{"compound": "gallium niobate", "space_group": "P-4m2", "method": "DFT (PBE)", "remark": "doubtful", "mean electron effective mass [m_e]": 0.73}
{"compound": "Al6PAs3Sb2", "space_group": "P3m1", "system": "under 6 GPa pressure", "method": "DFT (r2SCAN)", "hole mass (harmonic mean over directions) [m_e]": 0.296}